Crystal, Case, Theory, Remark, Result
(100) 180° domain wall in orthorhombic Pca21 HfO2, "with the tetragonal pattern reversed and the polar layers in register, at +2% biaxial strain across the polar axis", HSE06 on r2SCAN+rVV10 geometries, not checked against measurements, domain wall energy per unit area 410.3 mJ/m²; coherent wall-motion barrier per step with O passing through the cation plane 27.8 mJ/m²
w-InN with a 180° domain wall on (11-20), "armchair IDB, ε11 = ε22 = +2% (3 = polar axis)", r2SCAN+rVV10, not checked against measurements; one structure has almost no gap, "domain wall energy per unit area 230.8 mJ/m²; energy barrier for domain-wall motion by one step, per unit area 160.0 mJ/m²"